DFT (PBEsol) gives B substituting for C (site 1 of 3) in ZrTi5C6 [P-3m1] (1 in 24) a substitution energy of 1.17 eV.
r2SCAN meta-GGA predicts that Sr substituting for Pb in Rb2ThPbS4 [P2/m] (1 in 4) has a substitution energy of -3.55 eV.
rVV10 gives a neutral V_O center in MnC₆N₆H₈O₂ [C2/m, monoclinic] (calculated in a cell of 46 atoms) a total magnetic moment per cell of 10 μB and a largest single-site spin moment (m_max) of 4.287 μB.
r2SCAN meta-GGA gives a neutral V_Sr center in Ga₆Au₃Sr₂ [P31m, trigonal] (33-atom simulation cell, with respect to the elemental phases) a ΔE_f of 3.23 eV.